[r2SCAN meta-GGA] Mg15Ga [P-6m2]: permittivity at 633 nm (ε1) = -34, permittivity at 633 nm (ε2) = 11
[r2SCAN meta-GGA] ScTi9N9 [No. 2]: shear modulus = 171 GPa, Young's modulus = 421 GPa, Poisson ratio = 0.23, density = 5.19 g/cm³, hydrostatic bulk modulus = 259 GPa, universal anisotropy index = 0.04